Simulation summary

the elementary step CNH$_{2}$* + * → NH$_{2}$* + C* on Mo(111) was studied in rev-vdW-DF2 (remark: not checked against measurements), where its reaction energy (each species adsorbed separately) equals -0.58 eV.
Within rev-vdW-DF2, the reaction COOH* → COH* + O* on Ru(0001) (remark: not checked against measurements) is found to have a reaction energy (each species adsorbed separately) of -0.80 eV.
The ligand transfer O* + Htfac → O-H* + tfac* (tfac = trifluoroacetylacetonate), which hands tfac to a top Si atom (originally bonded to 4 O) on amorphous SiO2 with 1.4 free OH per nm² (1.45 nm² cell) was studied in HSE06-D3(BJ)//r2SCAN+rVV10 (remark: not checked against measurements; one patch of a glass that a learned potential made; other bonds change too; the site is in a strained three-membered ring; the surface is metastable, as it has a lower form), where its reaction energy (from the separated reactants to the product) equals -1.41 eV.